{"formula": "CuGaO2, doped with 10^18 cm⁻³ Mg, grown at 910 °C with anion share 0.7 and copper share 1 and 10^0 bar of hydrogen, annealed at 600 °C", "xc": "r2SCAN", "remark": "hydrogen from H2 or its compound with the anion, whichever gives it the lower chemical potential", "log10 of the holes per cm³": 19.69, "log10 of the compensating charge per cm³": 14.64, "supersaturation [eV]": -1.17}
{"formula": "GaSb with Be impurities at 10^20.54 cm⁻³, grown at 700 °C under conditions corresponding to 1 on a scale from anion-poor (0) to anion-rich (1)", "xc": "HSE (33% exact exchange) defect energies in mass action", "log10 of the holes per cm³": 20.39, "supersaturation [eV]": 0.197}